orthorhombic Ti$_2$MoAl$_3$ (No. 65) by DFT-LDA => DOS near E$_F$ (about ±0.2 eV) 0.659 states/eV per atom
cubic Mn$_2$FeGe (No. 216) by HSE03 => DOS near E$_F$ (about ±0.2 eV) 0.516 states/eV per atom, spin polarisation near the Fermi level -64.80 %, largest on-site spin moment 4.167 Bohr magnetons
Ti4NiPd (Cmmm) by LAK => DOS near E$_F$ (about ±0.2 eV) 0.623 states/eV per atom
Co3CuAl2 (P4mm), -3% biaxial strain in the (001) plane by r²SCAN => DOS near E$_F$ (about ±0.2 eV) 0.533 states/eV per atom, spin polarisation near the Fermi level -34.93 %, largest on-site spin moment 1.713 Bohr magnetons, strain energy per atom 5.859 meV per atom, average in-plane stress (σ$_{xx}$ + σ$_{yy}$)/2 (tensile > 0) -4.234 GPa
rhombohedral In$_2$NSb (No. 160) by r2SCAN+SOC (remark: doubtful) => DOS near E$_F$ (about ±0.2 eV) 0.318 states/eV per atom, average Fermi velocity 4.124 10⁵ m/s
monoclinic Ag$_2$GaAl$_2$ (No. 10) by r²SCAN => DOS near E$_F$ (about ±0.2 eV) 0.350 states/eV per atom, direction-averaged Drude plasma frequency 6.900 eV, direction-averaged resistivity scaling figure of merit (ρ$_{0λ}$) 10.91 10⁻¹⁶ Ω m²
tetragonal CaAu$_2$In$_2$ (No. 139) by r²SCAN => DOS near E$_F$ (about ±0.2 eV) 0.477 states/eV per atom, direction-averaged Drude plasma frequency 6.606 eV, intraband plasma energy for polarisation parallel to the basal plane 6.690 eV, Drude plasma energy ħω_p along the c axis 6.436 eV, direction-averaged resistivity scaling figure of merit (ρ$_{0λ}$) 10.80 10⁻¹⁶ Ω m², ρλ figure of merit for basal-plane transport 10.28 10⁻¹⁶ Ω m²
tetragonal LaPtGe$_2$Si (No. 107) by r2SCAN+SOC => DOS near E$_F$ (about ±0.2 eV) 0.253 states/eV per atom
tetragonal Sn$_3$Ge$_2$C (No. 119), +1% uniaxial strain parallel to [001] by GGA-PBEsol => DOS near E$_F$ (about ±0.2 eV) 0.174 states/eV per atom, strain energy per atom 0.516 meV per atom, uniaxial stress (+ tensile, − compressive) 0.698 GPa
Bi2SeS (R3m) by DFT-LDA => DOS near E$_F$ (about ±0.2 eV) 0.391 states/eV per atom, average Fermi velocity 7.104 10⁵ m/s
orthorhombic ordered YZn$_2$Al$_{0.5}$Ga$_{1.5}$ (No. 21) by r2SCAN+SOC => DOS near E$_F$ (about ±0.2 eV) 0.209 states/eV per atom
orthorhombic SnPbGe$_2$ (No. 26) by OFR2 => DOS near E$_F$ (about ±0.2 eV) 0.075 states/eV per atom